monoclinic Al₄Sb₃N [Cm] | r2SCAN | average nearest-neighbor distance around N (CN = 4) 2.087 angstrom | average nearest-neighbor distance around Sb (CN = 4) 2.652 angstrom